{"formula": "dried amorphous SiO2, with strained, exposed Si and 1.4 free OH per nm²", "case": "C atom (in C2H6Al; bonded to 3 H and Al; one of 2 alike) of the adsorbed product of the step O-H* + AlMe3 → O-AlMe2* + CH4, coverage 0.69 per nm²", "xc": "HSE06 ΔSCF on r2SCAN+rVV10 geometries", "remark": "its lab check passed, but had no case like this; one small patch, and a learned potential made the glass; the surface is metastable, as it has a lower form; the product may have lower forms", "C 1s binding energy (referenced to the vacuum level of the adsorbate-free surface, calibrated to one measured line) [eV]": 288.70}